Simulation summary

We ran DFT (PBEsol) on Nb-site In impurity at the edge dislocation (b = 1/2⟨111⟩) in Nb (Im-3m, #229) (b = 1/2⟨111⟩, ξ ∥ ⟨112⟩, (110) glide plane, defect repeated periodically every 8.0 Å along the line) and found that its In nearest-neighbour distance in bulk is 2.92 Å and its q_Löwdin(In), bulk is -0.77 e.
When a single interstitial In atom in a-Zr2Al2O7 (charge state +3, ground-state site in each structural model, averaged over models) is calculated with DFT (r2SCAN) (remark: this method missed its lab check; a learned potential made the glass), the separation of the indium atom from its closest neighbor is 2.06 Å.
When substitutional In on the Ge site at the 30° Shockley partial dislocation in Ge (Fd-3m, #227) (Burgers vector 1/6⟨112⟩, line along ⟨110⟩, glide plane (111), core structure: glide set, with its core atoms paired along the line, one defect per 16.1 Å of line) is calculated with DFT (r2SCAN), the d_min(In–X) in bulk, X = any neighboring atom, charge state -1 is 2.56 Å and the Lowdin charge of In, bulk defect in charge state -1 is 0.05 e.